rhombohedral AlZnAsTe [R3m] by PET-OMat-S (machine-learned potential) → bulk modulus B 53 GPa